Simulation summary

Within hybrid DFT (HSE06), interstitial H near the interface of SiO2 on relaxed Si0.5Ge0.5(001) (0.3 Å from interface 1 inside Si0.5Ge0.5, charge-dependent bonding: 2 Si at +1, 1 Si at -1) (remark: one site in one model; this method missed its lab check) is found to have an effective correlation energy U_eff at charge state 0 of -0.40 eV. an interstitial C defect in the near-interface region of an Al2O3/4H-SiC(0001) stack (Al2O3/4H-SiC interface #2 (C-face, (000-1)), 4.4 Å on the amorphous Al2O3 side, neighbours 1 Al + 2 O for q = +2 and 3 Al + 1 O for q = -2) was studied in DFT (r2SCAN) (remark: one site in one model; includes a wider rearrangement of the stack; the defect moves or rebonds away from this site; the same calculation in HSE06 missed its lab check), where its effective correlation energy U_eff at charge state -1 equals 0.66 eV. Within DFT (r2SCAN), a near-interfacial V_Si center in a Si2N2O-on-Si(001) stack (9.0 Å on the Si side of interface 2, site bonded to 4 Si atoms) (remark: one site in one model; a nearby site is lower; a lower state of another sort isn't counted; a broken-symmetry spin state; the same calculation in HSE06 missed its lab check) is found to have an effective correlation energy U_eff at charge state +1 of 0.19 eV. Within TASK, an As vacancy near the interface of Al0.25Ga0.75As strained in-plane to the GaAs(001) lattice (2.1 Å into Al0.25Ga0.75As from interface 1, local environment 1 Al + 3 Ga) (remark: one site in one model; the same calculation in HSE06 missed its lab check) is found to have an effective correlation energy U_eff at charge state +2 of -0.39 eV and an effective correlation energy U_eff at charge state +1 of 1.09 eV. Within DFT (r2SCAN), H_i point defect near the interface of a-ZrO2 on a-Al2O3 (4.7 Å inside a-Al2O3 from interface 2, coordinated by 1 O (q = +1) or 2 Al (q = -1)) (remark: one site in one model; its depth differs with its charge; the same calculation in HSE06 missed its lab check) is found to have an effective correlation energy U_eff at charge state 0 of -2.92 eV. Ga replacing Si near the interface of SiO2 on the polar Al0.25Ga0.75N surfaces (depth 2.0 Å in a-SiO2 from interface 2 with the N face (000-1) of Al0.25Ga0.75N, site with 1 N and 3 O neighbours) was studied in DFT (r2SCAN) (remark: one site in one model; not converged with the cell's size; a broken-symmetry spin state; the same calculation in HSE06 missed its lab check), where its effective correlation energy U_eff at charge state 0 equals 0.91 eV. O_i point defect near the interface of a-HfO2 on a-Al2O3 (0.9 Å from interface 2 in a-Al2O3, bonded to 2 O for q = +2 and to 2 Al + 2 Hf for q = -2) was studied in TASK (remark: one site in one model; includes a wider rearrangement of the stack; the defect moves or rebonds away from this site; not converged with the cell's size; its depth differs with its charge; the same calculation in HSE06 missed its lab check), where its effective correlation energy U_eff at charge state 0 equals 0.78 eV. interstitial carbon close to the interface of nitridated SiO2 on the polar faces of 4H-SiC (5.6 Å into the amorphous SiO2 from interface 1, the Si face, (0001), of 4H-SiC against nitrided SiO2, bonded to 1 O + 1 Si at charge +2, bonded to 1 O + 2 Si at charge -1) was studied in hybrid DFT (HSE06) (remark: one site in one model; includes a wider rearrangement of the stack; this method missed its lab check), where its effective correlation energy U_eff at charge state 0 equals 3.36 eV.